DFT results

PBEsol predicts that Ca5Cu2H14 (space group I4/mmm) has a volume of 10 Å³/atom.